First-principles data

According to RPBE ΔSCF on r²SCAN+rVV10 geometries, a surface Co atom (bonded to 7 Si, and to S of the adsorbate; 0.6 Å below the adsorbate-free surface's top heavy atom) beside intact adsorbed SO2 on bare CoSi2(111), ending in a Si-Co-Si trilayer (coverage 0.91 per nm²) (remark: its lab check passed, but had no case like this; its calibration, in a metal, may not carry over) has a core-level Co 2p3/2 binding energy (from the Fermi level, calibrated to one measured line) of 778.74 eV.
At the r²SCAN ΔSCF on r²SCAN+rVV10 geometries level, a surface Co atom (bonded to H and 9 Co, and to Si of the adsorbate; 0.1 Å above the adsorbate-free surface's top heavy atom; one of 3 alike) beside reacted SiH3(NiPr2) (split into C6H15NSi (on Co) and 2 × H (on Co)) on bare Co(0001) (coverage 1.19 per nm²) (remark: its lab check passed, but had no case like this; its calibration, in a metal, may not carry over; other products may be lower; about the mean of a spin-split line) shows a core-level Co 2p3/2 binding energy (from the Fermi level, calibrated to one measured line) of 778.37 eV.